Computed values

Formula  Symmetry  Case  Functional  Interatomic distance of the most elongated Ge-Te neighbor pair at 0% strain in tension [Å]  Interatomic distance of the most elongated Ge-Te neighbor pair at 1.2% strain in tension [Å]  Interatomic distance of the most elongated Ge-Te neighbor pair at 2.1% strain in tension [Å]  Interatomic distance of the most elongated Ge-Te neighbor pair at 2.6% strain in tension [Å]  Interatomic distance of the most elongated Ge-Te neighbor pair at 3% strain in tension [Å]  Interatomic distance of the most elongated Ge-Te neighbor pair at 3.4% strain in tension [Å]
GeTe  R3m  polar rhombohedral structure, in uniaxial strain normal to (10-10), lateral lattice held  r2SCAN meta-GGA  2.817  2.840  2.867  2.882  2.901  2.935